compound	case	theory	d_O-Ru [angstrom]	height above the topmost non-hydrogen atom of the adsorbate-free surface [angstrom]
bare anatase-phase TiO₂ (101) substrate	O atom (bonded to Ru; one of 2 alike) of intact adsorbed RuO4, surface concentration Γ = 0.86 nm⁻²	r2SCAN+rVV10	1.67	2.9
hydroxylated monoclinic HfO2(001), with 7.6 bridging OH per nm²	O atom (bonded to Ru; one of 3 alike) of intact adsorbed RuO4, coverage 0.95 per nm²	r2SCAN+rVV10	1.68	3.7